At the B2GP-PLYP-D3(BJ)//ωB97X-D3(BJ) level, the gas-phase dissociative ionization e⁻ + TaCl(OMe) → Ta(OMe) + Cl⁺ + 2 e⁻ (remark: not checked against measurements; a ground state's spin is unsure; spin-contaminated) shows an Eth (thermochemical, 0 K) of 18.36 eV.